Simulation summary

Formula	Space group	System	Theory	Remark	Result
rock-salt CaS	Fm-3m	+1.2% uniaxial strain along [001]	WC	doubtful	m_e* 0.40 m_e
YRu₃B₂	P6/mmm	-	LDA	-	DOS within ~0.4 eV of E_F 0.660 states/eV per atom
zinc-blende BSb	-	-	GW (G0W0@PBE)	-	calculated direct band gap 3.321 eV
NbTaCo₆	P6̄m2	-	PBEsol	-	density ρ 11.28 g/cm³; avg. NN distance r_NN 2.451 Å; lattice parameter a 5.102 Å; unit-cell parameter c 4.097 Å; Ta-site bond length averaged over the 12 nearest neighbours 2.561 Å